First-principles data

| compound | space group | system | theory | remark | result |
|---|---|---|---|---|---|
| atomic I adsorbed on Al-terminated RuAl(100) precovered with 5.6 I per nm² | - | 1.07 nm² surface supercell | rev-vdW-DF2 | - | d(I_ads–Al_surf), shortest 2.62 Å |
| clean β-Si3N4(0001) surface | - | surface Si atom (bonded to 3 N, and to C of the adsorbate; 0.2 Å below the adsorbate-free surface's top heavy atom) beside intact adsorbed Pt(MeCp)Me3, θ = 0.67 nm⁻² | r²SCAN ΔSCF on r²SCAN+rVV10 geometries | its lab check passed, but had no case like this; the surface is metastable, as it has a lower form; partly dissociated, with a bond stretched by over 18%; at best metastable, as a reacted form is lower | Si 2p3/2 BE (vs. E_vac of the adsorbate-free surface, one-point calibration to experiment) 106.49 eV; Si 2p3/2 CLS relative to the substrate component -0.32 eV; initial-state Si 2p3/2 chemical shift referenced to the substrate signal -0.15 eV; core-hole screening contribution to the Si 2p3/2 BE shift relative to the substrate signal -0.17 eV |
| P42/nmc tetragonal HfO2, Er on 6.25% of cation sites, compensating O vacancies on 1.56% of O sites | - | coherent with the (001) plane of the polar phase at -2% biaxial strain, in its own most stable orientation, one SQS supercell (Hf30Er2O63) | GGA-PBEsol | not checked against measurements; 4f levels left out | theoretical bandgap (counting any defect levels) 4.23 eV |
| corundum (aluminum oxide) | - | N–Hf complex (NO–HfAl), charge -1, spin 1/2, about C1 symmetry, nucleus: Hf with 1 N at 2.05 Å and 5 O at 2.06 to 2.21 Å, part of the defect and with the most spin | r²SCAN on HSE06 geometries | hardly checked against measurements for such a metal; the orbital term is left out, and may be large; the isotropic part lacks core polarization | A_iso(¹⁷⁷Hf) -46.5 MHz; ¹⁷⁷Hf dipolar HFC A_dip (A∥ = A_iso + 2A_dip) -16.4 MHz |
| a-InGaZnO (In:Ga:Zn = 1:1:2) | - | O atom (bonded to 2 In and 1 Ga; 2.80 Å from the defect) at an O vacancy holding one H (charge -1; as H on metal; the missing O was bonded to 2 In and 2 Zn; nearest metals Zn at 1.9 Å, In at 2.1 Å, Zn at 2.7 Å, In at 3.0 Å and Ga at 3.2 Å) | HSE06 on r²SCAN geometries | such values missed their lab check; a learned potential made the glass; metals trap two of the electrons, and in HSE06 such forms are almost never as stable as charge +1 | ¹⁷O quadrupolar coupling constant C_Q 4.42 MHz |
| α-cristobalite SiO2(101) with 4.9 single silanols per nm² | - | reaction Ge-O-H* + SiH(NMe2)3 → Ge-O-SiH(NMe2)2* + HNMe2 (next cycle's ligand exchange; following O-H* + GeCl4 → O-GeCl3* + HCl and then O-GeCl3* + H2O → O-GeCl2(OH)* + HCl and then O-GeCl2(OH)* + H2O → O-GeCl(OH)2* + HCl and then O-GeCl(OH)2* + H2O → O-Ge(OH)3* + HCl; the grafted Ge is bonded to one O of the surface), 1.63 nm² cell | RPBE//r²SCAN+rVV10 | not checked against measurements | ΔE_ads of the pre-reaction complex (negative when bound) 0.26 eV; energy of the separated products relative to the separated reactants -0.51 eV; reaction energy ΔE at the best site sampled, with reactants and products at infinite separation -0.49 eV; E(adsorbed products before desorption) − E(separated reactants) -0.24 eV; ΔE for desorption of the volatile product -0.28 eV |
| interstitial Ag atom in organosilicate glass (SiCOH) with 25% CH2 bridges | - | charge state q = -1, lowest-energy site per supercell, averaged over supercells | r²SCAN | the glass is a bond-switching model | net atomic charge of Ag from Bader analysis 0.13 e; M_tot 0.0 Bohr magnetons |
| baddeleyite-type hafnia | - | S–Nb complex (SO–NbHf), charge -1, spin 1, on the O site with 3 Hf at a mean 2.08 Å, about C1 symmetry, nucleus: Hf with 6 O at 2.04 to 2.34 Å and 1 S at 2.37 Å, 4.41 Å from the atom with the most spin | PBEsol on HSE06 geometries | - | atomic spin population (Voronoi partitioning) 0.027 electrons |
| amorphous In-Ga-Zn oxide (In:Ga:Zn = 2:1:2) | - | O atom (bonded to 2 In, 1 Ga and 1 Zn; to 2 In and 1 Ga without the defect; 3.61 Å from the defect) at an O vacancy holding one H (charge -1; as H on metal; the missing O was bonded to 3 In and 1 Zn; nearest metals In at 1.8 Å, In at 2.2 Å, Zn at 2.2 Å, In at 2.3 Å and Zn at 3.7 Å) | r²SCAN | such values missed their lab check; a learned potential made the glass; it may ionize in a larger cell; metals trap two of the electrons, and in HSE06 such forms are almost never as stable as charge +1 | ¹⁷O quadrupolar coupling constant C_Q 2.79 MHz; EFG asymmetry parameter η 0.20 |
| an O vacancy in amorphous In-Zn oxide (In:Zn = 2:1) | - | - | HSE06 (relaxed in HSE06) | a learned potential made the glass; not checked against measurements; the RPA puts such levels lower in energy; some of its traps are shallow in r2SCAN, and may ionise in a larger cell; leaves out sites that trap nothing; at some sites another trap is over 1 eV lower | transition energy E(+2/0), standard deviation over sites 0.29 eV; standard deviation of the (+2/0) charge transition level over sites, after any downhill hop in each charge state 0.28 eV |
| HCO(a) → CH(a) + O(a) on Si-terminated Mo3Si(110) predosed to a coverage of 11.1 C atoms/nm² | - | 1.35 nm² surface supercell | RPBE//rev-vdW-DF2 | the layer has a lower arrangement that the search missed; the surface itself rearranges; counts from the reactant's rearranged layer; may include a further rebuilding of the surface | ETS(covered) − ETS(clean), both relative to the gas phase -0.18 eV |
| AlN(10-10) with all top-layer Al and N atoms singly terminated by NH2 and H, respectively | - | etch step *Al + *NH + HF(g) + NH3(g) → *Al-F + *NH-H + NH3(g) (HF splitting its H-F bond over Al and NH, with NH3 as the proton's relay), 0.93 nm² supercell | HSE06-D3(BJ)//r²SCAN+rVV10 | not checked against measurements; other bonds change too | energy of the separated products relative to the separated reactants -0.59 eV; ΔE_rxn from isolated reactants to adsorbed products (before desorption) -1.26 eV; energy required to desorb the volatile reaction product 0.67 eV |
| gaseous TeH(OtBu)⁺ | - | doublet, cation of: (tert-butoxo)hydridotellurium | ωB97X-D3(BJ) | the ion is at best metastable | E_ZPE 3.627 eV |
| reaction SiCl4* → SiCl3* + Cl* on Si-terminated MnP-type RhSi(011) (axes b < a < c) precovered with 3.8 CH2CHCH2 per nm² | - | 1.58 nm² surface supercell | harmonic transition-state theory on r²SCAN+rVV10//rev-vdW-DF2 | the same calculation in rev-vdW-DF2 missed its lab check on clean surfaces' barriers; the layer rearranges into a lower form than its reference; counts from the reactant's rearranged layer; the top may be too high, as its layer is in a higher form than the reactant's; the barrier may be too low, as DFT didn't follow the whole path; may be too fast, as any rise to the separated fragments isn't counted | log10 of the forward rate coefficient in s⁻¹ at 200 °C -7.4; log10 of the forward rate coefficient in s⁻¹ at 300 °C -3.7; log10 of the forward rate coefficient in s⁻¹ at 400 °C -1.1 |
| free-standing (011) slab of polar orthorhombic (Pca21) Hf0.5Zr0.5O2 with 16 cation layers | - | Ps along c, interleaved Hf and Zr atomic layers, nothing adsorbed | LDA on r²SCAN+rVV10 geometries | not checked against measurements; unsure, as the film's gap is nearly or fully closed in r2SCAN+rVV10; it may have no barrier to the lower form; only metastable | vacuum level step across the film (positive-polarization side minus negative-polarization side) -3.94 eV |
| indium arsenide (InAs) | #216 | uniaxial tension along [111] superimposed on a constant hydrostatic tensile stress of 2 GPa, other stress components relaxed, stress and strain relative to the hydrostatic state | GGA-PBEsol | - | true tensile stress at 1% strain 0.80 GPa; true tensile stress at 2.5% strain 2.02 GPa; true tensile stress at 5% strain 3.88 GPa; true tensile stress at 7.5% strain 5.51 GPa; true tensile stress at 10% strain 6.81 GPa; true tensile stress at 12.5% strain 7.67 GPa |